{"compound": "the second intermediate in the aqueous cleavage of the Si-Si bond of SiHF-Si on an edge of a ten-atom cage cut from silicon and capped with H, as on a (100) face (a cluster model of silicon) by OH⁻", "system": "3 further explicit waters, etchant at 1 mol/L, associative path; at this point: with the bond broken and a new group on the center", "method": "B3LYP-D4/C-PCM", "Si–Si_LG distance (LG: leaving group) [Å]": 4.201, "d(Si–O) of the new bond [Å]": 1.642, "∠(new ligand–central atom–leaving group) [degrees]": 42}
{"compound": "LaPdSn", "space_group": "P-62m", "system": "r2SCAN structure", "method": "LAK + Boltzmann transport with a constant relaxation time", "remark": "the same calculation in r2SCAN missed its lab check on Hall coefficients for a constant mean free path; so anisotropic that a polycrystal's value can lie far from the mean", "ordinary Hall coefficient R_0 at 295 K in a weak field parallel to a (negative for electron-like carriers) [×10⁻¹⁰ m³/C]": 7.55, "ordinary Hall coefficient R_0 in the low-field limit (T = 295 K, H ∥ c, negative for electrons) [×10⁻¹⁰ m³/C]": -26.2, "orientation-averaged normal Hall coefficient at 295 K (low field, negative for n-type conduction) [×10⁻¹⁰ m³/C]": -3.71}
{"compound": "amorphous Ta2O5 with 4.7 OH per nm²", "system": "reaction [C4H9S]* + MoO2Cl2 → Cl* + [C4H9S]MoO2Cl at a full inhibitor layer of butanethiol (bound by BuSH + OH* → C4H9S* + H2O; 3.1 per nm²), less one molecule per cell,, 1.27 nm² cell, gas at 10 Pa", "method": "transition-state theory on rev-vdW-DF2//r2SCAN+rVV10", "remark": "not checked against measurements; one patch of a glass that a learned potential made; the slab has a lower form; with estimated vibrations", "log10(net TOF / s⁻¹) at 250 °C, without competing reactions": 2.8, "log10(net TOF / s⁻¹) at 400 °C, without competing reactions": 2.0, "log10(net TOF / s⁻¹) at 550 °C, without competing reactions": 1.5}
{"compound": "gas-phase dissociative electron attachment e⁻ + GeEt2Cl2 → GeEt2Cl + Cl⁻", "method": "B2GP-PLYP-D3(BJ)//ωB97X-D3(BJ)", "remark": "not checked against measurements", "thermodynamic energy threshold E_thr at 0 K [eV]": 0.78}
{"compound": "Mg3Pd", "space_group": "P6_3cm", "system": "r2SCAN structure", "method": "r2SCAN + Boltzmann transport with a constant mean free path", "remark": "this method missed its lab check; the bands' parts of the mean Hall coefficient nearly cancel, so unequal scattering could change even its sign", "ordinary Hall coefficient R_0 at 295 K in a weak field parallel to a (negative for electron-like carriers) [×10⁻¹⁰ m³/C]": 1.41, "ordinary Hall coefficient R_0 in the low-field limit (T = 295 K, H ∥ c, negative for electrons) [×10⁻¹⁰ m³/C]": -1.96, "orientation-averaged normal Hall coefficient at 295 K (low field, negative for n-type conduction) [×10⁻¹⁰ m³/C]": 0.287}
{"compound": "gaseous SiCl3(NHMe)", "system": "name: trichloro(methylamino)silane", "method": "ωB97X-D3(BJ)", "Si Hirshfeld charge [e]": 0.38, "minimum Hirshfeld charge on a single Cl atom [e]": -0.12, "most positive stockholder (Hirshfeld) charge of any Cl atom [e]": -0.10, "Hirshfeld charge on the methylamido ligand [e]": -0.06}
{"compound": "InGaZnO4 (amorphous, low density, 4.75 g/cm³)", "system": "O atom (neighbours Zn at 1.94 Å (which has 4 O), In at 2.03 Å (5 O), In at 2.08 Å (3 O); 3.32 Å from the defect) at interstitial H (charge -1; as H on metal; nearest metals In at 1.7 Å, Zn at 2.8 Å, Ga at 3.6 Å and Ga at 3.8 Å)", "method": "HSE06 on r2SCAN geometries", "remark": "such values missed their lab check; a learned potential made the glass; usually not the lowest form at this charge", "oxygen-17 quadrupolar coupling C_Q [MHz]": 5.35, "quadrupolar asymmetry parameter η_Q": 0.38}
{"compound": "O vacancy in the vicinity of the a-InGaZnO4/a-SiO2 interface (model no. 2)", "system": "6.4 Å into the amorphous InGaZnO4 from interface 2, at a site bonded to 2 Ga + 1 In + 1 Zn", "method": "HSE06 hybrid DFT", "remark": "one site in one model", "total spin magnetization in charge state +2 [μB]": 0.00, "shortest Zn–In separation across the vacancy, charge state +2 [Å]": 3.32}
{"compound": "NbPSe", "space_group": "Immm", "system": "r2SCAN structure, axes a < b < c", "method": "r2SCAN+SOC + Boltzmann transport with a constant relaxation time", "remark": "the same calculation in r2SCAN missed its lab check on Hall coefficients for a constant mean free path; a component's sign depends on the scattering that is assumed; so anisotropic that a polycrystal's value can lie far from the mean", "ordinary Hall coefficient R_0 at 295 K in a weak field parallel to a (negative for electron-like carriers) [×10⁻¹⁰ m³/C]": 2.04, "initial slope dρ_H/dB of the ordinary Hall resistivity for B ∥ b at 295 K (negative if electron-like) [×10⁻¹⁰ m³/C]": -3.50, "ordinary Hall coefficient R_0 in the low-field limit (T = 295 K, H ∥ c, negative for electrons) [×10⁻¹⁰ m³/C]": -2.64, "orientation-averaged normal Hall coefficient at 295 K (low field, negative for n-type conduction) [×10⁻¹⁰ m³/C]": -1.36}
{"compound": "gallium nitride", "space_group": "P6_3mc", "system": "substitutional B on the Ga site at a perfect basal ⟨a⟩ screw dislocation, Burgers vector 1/3⟨11-20⟩, line along ⟨11-20⟩, core structure: shuffle set, in the middle of a six-membered ring, one defect per 12.7 Å of line", "method": "dielectric-dependent r2SCAN hybrid on r2SCAN geometries", "remark": "the same calculation in r2SCAN missed its lab check in Si", "E_b to the dislocation (q = 0, E_b > 0 attractive) [eV]": 1.62}
{"compound": "polar orthorhombic HfO2 (space group Pca2_1) with 12.5% of the cations replaced by Al and 6.25% of the anions replaced by F", "system": "stress-free, one quasi-random Hf28Al4O60F4 cell, single domain, axis 1 the long one and 3 along the polarization as counted from fluorite", "method": "r2SCAN+rVV10", "remark": "a more distorted form of the stress-free polar phase is lower", "clamped-ion term e33^(0) [C m⁻²]": 0.48, "piezoelectric tensor component e33, internal-displacement contribution [C m⁻²]": -2.15, "elastic stiffness coefficient C33, clamped-ion contribution [GPa]": 454}
{"compound": "the gas-phase reaction Al(iPr-amd)(C2H5)2 → Al(CH3CH(CH3)NC(CH3)NCHCH3)(C2H5)2 + CH3", "system": "iPr-amd: N,N'-diisopropylacetamidinate", "method": "rev-vdW-DF2//PBE0-D3(BJ)", "remark": "not checked against measurements", "ΔH_rxn at 298 K [kJ mol⁻¹]": 300.3}
{"compound": "neutral Mn atom interacting with a neutral Mo atom in vacuum", "system": "lowest electronic state found, the interaction energy over the bare nuclei's repulsion", "method": "scalar-relativistic r2SCAN", "remark": "not checked against measurements", "V(r)/[Z₁Z₂e²/(4πε₀r)] at a separation of 1.2 Å": 0.00249, "V(r)/[Z₁Z₂e²/(4πε₀r)] at a separation of 1.3 Å": 0.00146, "V(r)/[Z₁Z₂e²/(4πε₀r)] at a separation of 1.4 Å": 0.000790, "V(r)/[Z₁Z₂e²/(4πε₀r)] at a separation of 1.5 Å": 0.000392, "V(r)/[Z₁Z₂e²/(4πε₀r)] at a separation of 1.6 Å": 0.000176, "V(r)/[Z₁Z₂e²/(4πε₀r)] at a separation of 1.8 Å": 2.52e-05}
{"compound": "Pca2₁ HfO2 with 3.12% Ti on the cation sites", "system": "stress-free, one quasi-random Hf31TiO64 cell", "method": "r2SCAN+rVV10", "remark": "not checked against measurements", "computed VBM–CBM gap (counting any defect levels) [eV]": 3.39}
{"compound": "GaLi2Pd", "space_group": "F-43m", "method": "r2SCAN+SOC + Boltzmann transport", "remark": "the same calculation in r2SCAN missed its lab check", "resistivity due to electron-phonon scattering at 295 K [uOhm cm]": 8.74, "resistivity due to electron-phonon scattering at 373 K [uOhm cm]": 11.3, "resistivity due to electron-phonon scattering at 673 K [uOhm cm]": 21.0}
{"compound": "wurtzite CdSe", "space_group": "P63mc", "system": "Sn on Cd's site", "method": "HSE06 hybrid DFT", "remark": "a charge may not be stable", "emission bandwidth at room temperature for hole capture by a center of charge +1 [eV]": 0.38}